Simulation summary

HSE06+D3(BJ) gives CsBaH3 (space group Pm-3m) a calculated bandgap energy of 3.15 eV. HSE06 predicts that tetragonal InRu₄Sc₅ (space group P4/mmm) has a calculated bandgap energy of 0.00 eV.